DFT results

Formula & Space group & System & Method & Remark & Result \\
\hline
WMoSSe3 & R3m, No. 160 & arsenic dopant on a sulfur site (As_S), 1 in every 4 substituted & LDA & - & calculated largest spacing between adjacent energy levels near the Fermi level 0.534 eV; calculated occupied-unoccupied gap 0.000 eV \\
Cs3H2F(001) & Immm, No. 71 & 6.5 Å thick film & BLYP & - & ionization potential 2.3 eV \\
InGa4P5(11-20) & R3m, No. 160 & 3.9 Å thick film & PBEsol & - & ionization potential 5.6 eV \\
Cs2IBr3F2 & I4mm & - & HSE06 & - & CsI2F–CsBr2F mixing energy (P4/mmm endmembers as reference) -29.13 meV atom⁻¹ \\
Zr2WMoS8 & Pmm2, No. 25 & - & HSE06+D3(BJ) & - & electronic density of states near the Fermi level (within about 0.4 eV) 0.314 states/eV per atom \\
Cs2BaThS4 & P2/m, No. 10 & - & PBEsol+SOC & - & calculated largest spacing between adjacent energy levels near the Fermi level 2.061 eV; calculated occupied-unoccupied gap 2.061 eV \\
In5As4Sb(100) & Imm2, No. 44 & 4.4 Å thick film & HISS+SOC & - & CBM depth below vacuum 3.4 eV \\
ScZn3InO6 & R3m, No. 160 & gold dopant on a zinc site (Au_Zn) (site 3 of 3), 1 in every 9 substituted & r2SCAN & - & substitution energy 4.6 eV \\
BaPt(11-20) & P6_3/mmc, No. 194 & 5.0 Å thick film & PET-OMat-S (machine-learned potential) & - & surface energy per unit area 0.4 J m⁻² \\
W6Fe7 & R-3m & (10-11) surface, 12.0 Å film & r2SCAN & - & electronic density of states near the Fermi level (within about 0.2 eV) 0.879 states/eV per atom; spin polarisation near the Fermi level -8.92 %; highest spin magnetic moment among all atomic sites 3.262 μB \\
GeBi2Se4 & R3m & - & LDA & doubtful: the gap is so narrow that the bands may be inverted & average electron effective mass 0.14 mₑ \\
wadsleyite (Mg2SiO4) & - & boron dopant on a silicon site (B_Si), 1 in every 4 substituted & WC & - & cell spin magnetic moment 1 μB; highest spin magnetic moment among all atomic sites 0.619 μB \\